DFT results

tetragonal YPt2Si2 in I4/mmm, tetragonal (DFT-r2SCAN optimised crystal structure) was studied in r2SCAN, where its ρ₀λ product along a (constant mean free path approximation) equals 12.7 ×10⁻¹⁶ Ω m², its c-axis ρ₀λ figure of merit in the constant-mean-free-path approximation equals 9.07 ×10⁻¹⁶ Ω m² and its ρλ product (constant mean free path, from the direction-averaged conductivity) equals 11.2 ×10⁻¹⁶ Ω m². The reaction Al (adatom) + Si (top layer) → Al (top layer) + Si (adatom) (an adatom's exchange into the top layer) on biaxially strained (−3.0%) clean Si(001)-(2×1) (periodic surface cell, 2.22 nm²) was studied in RPBE//r2SCAN+rVV10 (remark: not checked against measurements), where its energy of the products relative to the reactants equals 0.31 eV. the gas-phase dissociation AlH2Me⁺ → AlH2⁺ + CH3 was studied in ωB97M-V//ωB97X-D3(BJ) (remark: not checked against measurements), where its dissociation energy D_0 equals 1.01 eV. The reaction HfCp2Cl2 → Hf(C5H5)2Cl* + Cl* (HfCp2Cl2 = dichlorobis(cyclopentadienyl)hafnium) on clean C54-TiSi2(001) (simulation cell cross-section 1.57 nm²) was studied in r2SCAN+rVV10 (remark: not checked against measurements; the slab has a lower form), where its adsorbed-product state energy with respect to the isolated reactants equals -1.84 eV. An N atom (in C2H7NSi; bonded to 2 C and Si; accepting an H bond from O) of the adsorbed product of the step O-SiH(NMe2)2* + H → O-SiH(NMe2)* + HNMe2 (earlier: SiH(NMe2)3 binds at O-H and loses NMe2 as HNMe2) on low-cristobalite SiO2 (101) facet terminated by single silanols at 4.9/nm² (adsorbed at an areal density of 0.61/nm²) was studied in PBEsol ΔSCF on r2SCAN+rVV10 geometries (remark: not checked against measurements; the product may have lower forms), where its chemical shift ΔEb of the N 1s core level relative to N with 2 C and one Si as bonded neighbours in an isolated HSi(NMe2)3 molecule equals 1.03 eV. Within RPBE, a single Si atom adsorbed on Ag(111) (remark: the same calculation in r2SCAN+rVV10 missed its lab check on barriers) is found to have a lowest hopping diffusion barrier of 0.058 eV and an activation energy for adatom exchange with a surface atom of 0.370 eV. A Ti(Ge) center in Ge (neutral charge state, defect density 1×10²⁰ cm⁻³) was studied in r2SCAN + T-matrix and Boltzmann transport (remark: this method missed its lab check), where its drop in κ_lat at room temperature equals 43 % and its increase in inverse thermal conductivity at room temperature equals 12 m K/kW. gaseous MoCl4(NH2)⁺ (singlet, cation of: amidotetrachloromolybdenum) was studied in ωB97X-D3(BJ), where its maximum Cl–Mo–N valence angle equals 121 °.